First-principles data

formula	symmetry	system	lab value	functional	remark	calculated smallest direct gap [eV]
rutile (TiO2)	-	+2.25% biaxial strain in the (001) plane	unstrained TiO2 (rutile, P42/mnm): smallest direct gap 3.2 eV	LDA	-	1.931
InSc3AlN5	Cm	-	-	LDA	-	1.487
BiYO2Te	I4mm	+0.8% uniaxial strain along [100]	-	LDA	-	1.311
BP	-	2D sheet	-	PBEsol	-	0.866
ZrSe2	-	2D sheet	-	LDA	-	1.055
Sr6CN2Se	P4/mmm	-	-	HSE06	-	0.496
β-SiC	-	+1% uniaxial strain along [001]	unstrained SiC (3C, F-43m): smallest direct gap 6.0 eV (298 K)	HSE06@PBE	-	5.743
Na3V6N11	P4bm	-	-	LDA	-	1.155
ordered Sb2S0.5Te2.5	Pm	-1.5% uniaxial strain along [001]	-	PBE+D3(BJ)	doubtful: the gap is so narrow that the bands may be crossed or inverted	0.178
AlAs	F-43m	on the lattice of AlP	unstrained AlAs (F-43m): smallest direct gap 2.9 eV (300 K)	r2SCAN	-	3.576
SnGe3O8	C2/m	+0.5% uniaxial strain along [001]	-	PBEsol	doubtful: the cell may not be fully relaxed	1.535
α-LiAlO2	R-3m	+1.5% biaxial strain in the (0001) plane	-	PBEsol	-	6.100